formula  symmetry  theory  orbital magnetic moment of chromium with spins along c [μ_B]  orbital moment per Cr atom (M ∥ a) [μ_B]
AuCrO2  R-3m, #166  r2SCAN + spin-orbit coupling  -0.019  -0.024